* NiPt6Co5 (Immm, no. 71): DFT (PBEsol) atomic volume 13 Å³/atom
* NiCoGe (Pmc21, no. 26): DFT (PBEsol) atomic volume 11 Å³/atom
* AlZn2Y4Mg (R-3m, no. 166): DFT (r2SCAN) atomic volume 24 Å³/atom
* AlTe (C2/m, no. 12): r2SCAN+rVV10 atomic volume 31 Å³/atom
* In4Ga3Te6Se (P-1): DFT (r2SCAN) atomic volume 27 Å³/atom
* Sr4BaO5 (C2/m, no. 12): DFT (r2SCAN) atomic volume 18 Å³/atom
* CuRhCoMo (I-4m2, no. 119): DFT (PBEsol) (remark: doubtful: it relaxed to a cell whose proportions differ from the given one's by over 8%) atomic volume 12 Å³/atom
* CsF2 (I4/mmm, no. 139): hybrid DFT (HSE06) atomic volume 22 Å³/atom